Computed values

DFT (PBE) predicts that the (100) face of WVN₂ [Imm2, No. 44] (t_film = 4.2 Å) has a density of states within about 0.2 eV of the Fermi level of 0.923 states/eV per atom.
DFT (PBE) gives the (0001) face of α-titanium (t_film = 13.8 Å) a density of states within about 0.2 eV of the Fermi level of 1.532 states/eV per atom.
DFT (PBE) predicts that the (112̄0) face of PdTeSe [P3m1, No. 156] (t_film = 7.8 Å) has a density of states within about 0.2 eV of the Fermi level of 0.529 states/eV per atom.
DFT-LDA gives the (101̄0) face of hexagonal close-packed ruthenium (t_film = 14.1 Å) a density of states within about 0.2 eV of the Fermi level of 1.214 states/eV per atom.